Within DFT (r2SCAN), Ra4SrUO8 (C2) is found to have a cell volume per atom of 20.2 Å^3/atom.

SrCaMn2O6 (Pmc21) was studied in r2SCAN+U, where its calculated density equals 5.19 g/cm^3 and its energy relative to competing phases equals 40 meV atom⁻¹.